Calculated properties

## Li2MgIn (space group Fm-3m)
PBEsol results
a-axis length: 6.635 angstrom